Relaxed structures from a DFT study of CH4 adsorbed on Sc/Si-terminated ScSi(010) (axes c < a < b)

They can include metastable forms and reference structures, such as a clean host or a free molecule. Learned potentials proposed many of the starting structures, and made any amorphous part.

A slab (CH4Sc32Si32), relaxed in rev-vdW-DF2 with the first 32 atoms held:
69
Lattice="10.8048 0 0 -0.896 10.7675 0 0 0 25" pbc="T T F"
Sc 0.619 0.673 6
Sc 6.022 0.673 6
Sc 3.096 3.365 6
Sc 8.499 3.365 6
Sc 0.171 6.057 6
Sc 5.574 6.057 6
Sc 2.648 8.749 6
Sc 8.051 8.749 6
Si 3.321 0.673 6.562
Si 8.723 0.673 6.562
Si 0.395 3.365 6.562
Si 5.798 3.365 6.562
Si 2.873 6.057 6.562
Si 8.275 6.057 6.562
Si -0.053 8.749 6.562
Si 5.35 8.749 6.562
Si 4.559 2.019 8.182
Si 9.961 2.019 8.182
Si 1.634 4.711 8.182
Si 7.036 4.711 8.182
Si 4.111 7.403 8.182
Si 9.514 7.403 8.182
Si 1.186 10.095 8.182
Si 6.588 10.095 8.182
Sc 1.858 2.019 8.744
Sc 7.26 2.019 8.744
Sc 4.335 4.711 8.744
Sc 9.738 4.711 8.744
Sc 1.41 7.403 8.744
Sc 6.812 7.403 8.744
Sc 3.887 10.095 8.744
Sc 9.289 10.095 8.744
Sc 4.558 2.018 10.939
Sc 9.96 2.02 10.94
Sc 1.633 4.712 10.94
Sc 7.035 4.709 10.941
Sc 4.112 7.402 10.94
Sc 9.514 7.404 10.941
Sc 1.187 10.096 10.939
Sc 6.589 10.093 10.94
Si 1.857 2.02 11.494
Si 7.261 2.02 11.495
Si 4.336 4.712 11.496
Si 9.736 4.713 11.5
Si 1.408 7.402 11.496
Si 6.814 7.401 11.5
Si 3.888 10.094 11.494
Si 9.289 10.094 11.495
Si 0.619 0.673 13.157
Si 6.021 0.673 13.157
Si 3.097 3.365 13.157
Si 8.499 3.364 13.158
Si 0.171 6.057 13.16
Si 5.573 6.057 13.159
Si 2.648 8.749 13.157
Si 8.05 8.75 13.158
Sc 3.32 0.673 13.573
Sc 8.723 0.673 13.573
Sc 0.398 3.363 13.569
Sc 5.795 3.361 13.569
Sc 2.872 6.057 13.573
Sc 8.275 6.057 13.604
Sc -0.05 8.752 13.569
Sc 5.347 8.751 13.569
H 8.724 5.246 15.847
H 7.824 6.869 15.847
C 8.275 6.058 16.45
H 7.487 5.622 17.074
H 9.066 6.495 17.071

A slab (CH4Sc32Si32), relaxed in rev-vdW-DF2 with the first 32 atoms held:
69
Lattice="10.8048 0 0 -0.896 10.7675 0 0 0 25" pbc="T T F"
Sc 0.619 0.673 6
Sc 6.022 0.673 6
Sc 3.096 3.365 6
Sc 8.499 3.365 6
Sc 0.171 6.057 6
Sc 5.574 6.057 6
Sc 2.648 8.749 6
Sc 8.051 8.749 6
Si 3.321 0.673 6.562
Si 8.723 0.673 6.562
Si 0.395 3.365 6.562
Si 5.798 3.365 6.562
Si 2.873 6.057 6.562
Si 8.275 6.057 6.562
Si -0.053 8.749 6.562
Si 5.35 8.749 6.562
Si 4.559 2.019 8.182
Si 9.961 2.019 8.182
Si 1.634 4.711 8.182
Si 7.036 4.711 8.182
Si 4.111 7.403 8.182
Si 9.514 7.403 8.182
Si 1.186 10.095 8.182
Si 6.588 10.095 8.182
Sc 1.858 2.019 8.744
Sc 7.26 2.019 8.744
Sc 4.335 4.711 8.744
Sc 9.738 4.711 8.744
Sc 1.41 7.403 8.744
Sc 6.812 7.403 8.744
Sc 3.887 10.095 8.744
Sc 9.289 10.095 8.744
Sc 4.561 2.02 10.941
Sc 9.963 2.018 10.94
Sc 1.635 4.71 10.94
Sc 7.038 4.713 10.939
Sc 4.11 7.403 10.94
Sc 9.512 7.401 10.939
Sc 1.185 10.094 10.941
Sc 6.587 10.096 10.94
Si 1.86 2.018 11.5
Si 7.26 2.018 11.495
Si 4.334 4.71 11.497
Si 9.739 4.71 11.494
Si 1.411 7.404 11.496
Si 6.811 7.404 11.494
Si 3.885 10.096 11.5
Si 9.29 10.095 11.495
Si 0.618 0.673 13.157
Si 6.023 0.673 13.157
Si 3.097 3.365 13.16
Si 8.499 3.365 13.157
Si 0.171 6.057 13.157
Si 5.574 6.057 13.157
Si 2.648 8.749 13.16
Si 8.051 8.749 13.157
Sc 3.321 0.673 13.603
Sc 8.723 0.673 13.572
Sc 0.393 3.368 13.569
Sc 5.801 3.368 13.569
Sc 2.873 6.057 13.573
Sc 8.275 6.057 13.573
Sc -0.056 8.746 13.569
Sc 5.352 8.746 13.57
H 4.201 0.38 15.849
H 2.44 0.966 15.849
C 3.32 0.671 16.453
H 3.603 1.526 17.078
H 2.14 10.581 17.072

A slab (CH4Sc32Si32), relaxed in rev-vdW-DF2 with the first 32 atoms held:
69
Lattice="10.8048 0 0 -0.896 10.7675 0 0 0 25" pbc="T T F"
Sc 0.619 0.673 6
Sc 6.022 0.673 6
Sc 3.096 3.365 6
Sc 8.499 3.365 6
Sc 0.171 6.057 6
Sc 5.574 6.057 6
Sc 2.648 8.749 6
Sc 8.051 8.749 6
Si 3.321 0.673 6.562
Si 8.723 0.673 6.562
Si 0.395 3.365 6.562
Si 5.798 3.365 6.562
Si 2.873 6.057 6.562
Si 8.275 6.057 6.562
Si -0.053 8.749 6.562
Si 5.35 8.749 6.562
Si 4.559 2.019 8.182
Si 9.961 2.019 8.182
Si 1.634 4.711 8.182
Si 7.036 4.711 8.182
Si 4.111 7.403 8.182
Si 9.514 7.403 8.182
Si 1.186 10.095 8.182
Si 6.588 10.095 8.182
Sc 1.858 2.019 8.744
Sc 7.26 2.019 8.744
Sc 4.335 4.711 8.744
Sc 9.738 4.711 8.744
Sc 1.41 7.403 8.744
Sc 6.812 7.403 8.744
Sc 3.887 10.095 8.744
Sc 9.289 10.095 8.744
Sc 4.559 2.018 10.94
Sc 9.962 2.02 10.941
Sc 1.635 4.712 10.939
Sc 7.037 4.71 10.94
Sc 4.109 7.401 10.939
Sc 9.512 7.404 10.94
Sc 1.185 10.095 10.94
Sc 6.587 10.093 10.941
Si 1.856 2.018 11.497
Si 7.261 2.017 11.5
Si 4.336 4.71 11.494
Si 9.737 4.71 11.496
Si 1.409 7.404 11.494
Si 6.813 7.403 11.495
Si 3.888 10.095 11.496
Si 9.288 10.097 11.5
Si 0.619 0.673 13.16
Si 6.021 0.673 13.159
Si 3.096 3.365 13.157
Si 8.498 3.366 13.158
Si 0.171 6.057 13.157
Si 5.573 6.056 13.157
Si 2.648 8.748 13.157
Si 8.051 8.748 13.157
Sc 3.32 0.673 13.573
Sc 8.722 0.673 13.604
Sc 0.398 3.368 13.569
Sc 5.795 3.367 13.569
Sc 2.872 6.057 13.573
Sc 8.275 6.057 13.573
Sc -0.05 8.746 13.569
Sc 5.347 8.745 13.569
H 8.272 1.486 15.848
H 8.258 10.62 15.85
C 8.712 0.67 16.452
H 7.918 0.242 17.074
H 9.506 1.097 17.076

A slab (CH4Sc32Si32), relaxed in rev-vdW-DF2 with the first 32 atoms held:
69
Lattice="10.8048 0 0 -0.896 10.7675 0 0 0 25" pbc="T T F"
Sc 0.619 0.673 6
Sc 6.022 0.673 6
Sc 3.096 3.365 6
Sc 8.499 3.365 6
Sc 0.171 6.057 6
Sc 5.574 6.057 6
Sc 2.648 8.749 6
Sc 8.051 8.749 6
Si 3.321 0.673 6.562
Si 8.723 0.673 6.562
Si 0.395 3.365 6.562
Si 5.798 3.365 6.562
Si 2.873 6.057 6.562
Si 8.275 6.057 6.562
Si -0.053 8.749 6.562
Si 5.35 8.749 6.562
Si 4.559 2.019 8.182
Si 9.961 2.019 8.182
Si 1.634 4.711 8.182
Si 7.036 4.711 8.182
Si 4.111 7.403 8.182
Si 9.514 7.403 8.182
Si 1.186 10.095 8.182
Si 6.588 10.095 8.182
Sc 1.858 2.019 8.744
Sc 7.26 2.019 8.744
Sc 4.335 4.711 8.744
Sc 9.738 4.711 8.744
Sc 1.41 7.403 8.744
Sc 6.812 7.403 8.744
Sc 3.887 10.095 8.744
Sc 9.289 10.095 8.744
Sc 4.56 2.018 10.94
Sc 9.963 2.02 10.939
Sc 1.632 4.709 10.939
Sc 7.035 4.712 10.94
Sc 4.11 7.401 10.941
Sc 9.513 7.404 10.94
Sc 1.187 10.093 10.94
Sc 6.589 10.096 10.941
Si 1.859 2.018 11.494
Si 7.26 2.018 11.495
Si 4.336 4.711 11.495
Si 9.737 4.712 11.494
Si 1.411 7.404 11.497
Si 6.811 7.405 11.5
Si 3.889 10.092 11.5
Si 9.288 10.094 11.496
Si 0.619 0.673 13.157
Si 6.021 0.674 13.157
Si 3.096 3.365 13.157
Si 8.499 3.365 13.157
Si 0.172 6.057 13.157
Si 5.574 6.056 13.157
Si 2.648 8.748 13.16
Si 8.051 8.749 13.159
Sc 3.318 0.675 13.569
Sc 8.726 0.677 13.569
Sc 0.395 3.365 13.573
Sc 5.798 3.365 13.573
Sc 2.87 6.053 13.569
Sc 8.278 6.055 13.569
Sc -0.053 8.749 13.573
Sc 5.35 8.749 13.603
H 5.742 7.906 15.848
H 4.933 9.577 15.848
C 5.345 8.745 16.451
H 4.538 8.355 17.083
H 6.163 9.139 17.064

A slab (CH4Sc32Si32), relaxed in rev-vdW-DF2 with the first 32 atoms held:
69
Lattice="10.8048 0 0 -0.896 10.7675 0 0 0 25" pbc="T T F"
Sc 0.619 0.673 6
Sc 6.022 0.673 6
Sc 3.096 3.365 6
Sc 8.499 3.365 6
Sc 0.171 6.057 6
Sc 5.574 6.057 6
Sc 2.648 8.749 6
Sc 8.051 8.749 6
Si 3.321 0.673 6.562
Si 8.723 0.673 6.562
Si 0.395 3.365 6.562
Si 5.798 3.365 6.562
Si 2.873 6.057 6.562
Si 8.275 6.057 6.562
Si -0.053 8.749 6.562
Si 5.35 8.749 6.562
Si 4.559 2.019 8.182
Si 9.961 2.019 8.182
Si 1.634 4.711 8.182
Si 7.036 4.711 8.182
Si 4.111 7.403 8.182
Si 9.514 7.403 8.182
Si 1.186 10.095 8.182
Si 6.588 10.095 8.182
Sc 1.858 2.019 8.744
Sc 7.26 2.019 8.744
Sc 4.335 4.711 8.744
Sc 9.738 4.711 8.744
Sc 1.41 7.403 8.744
Sc 6.812 7.403 8.744
Sc 3.887 10.095 8.744
Sc 9.289 10.095 8.744
Sc 4.561 2.018 10.94
Sc 9.964 2.019 10.941
Sc 1.636 4.712 10.939
Sc 7.038 4.71 10.941
Sc 4.11 7.401 10.939
Sc 9.513 7.403 10.94
Sc 1.185 10.095 10.94
Sc 6.588 10.093 10.941
Si 1.858 2.018 11.495
Si 7.264 2.017 11.5
Si 4.337 4.71 11.494
Si 9.737 4.709 11.497
Si 1.409 7.403 11.494
Si 6.814 7.404 11.496
Si 3.888 10.095 11.496
Si 9.288 10.095 11.5
Si 0.622 0.672 13.157
Si 6.022 0.673 13.158
Si 3.097 3.365 13.157
Si 8.5 3.364 13.16
Si 0.172 6.056 13.157
Si 5.574 6.056 13.157
Si 2.649 8.748 13.157
Si 8.051 8.748 13.159
Sc 3.321 0.673 13.572
Sc 8.725 0.672 13.603
Sc 0.399 3.368 13.569
Sc 5.796 3.367 13.57
Sc 2.873 6.056 13.573
Sc 8.275 6.056 13.573
Sc -0.05 8.746 13.569
Sc 5.347 8.745 13.569
H 9.62 0.346 15.837
H 7.868 0.958 15.862
C 8.751 0.645 16.453
H 9.053 1.49 17.082
H 7.565 10.554 17.069
